CuGaI2Br2 in #12
functional: PBE+D3(BJ)
Br–neighbour distance averaged over the 3 closest atoms: 2.697 Å
I–neighbour distance averaged over the 3 closest atoms: 2.742 Å

CuGaBr4 in #12
functional: PBE+D3(BJ)
Br–neighbour distance averaged over the 3 closest atoms: 2.614 Å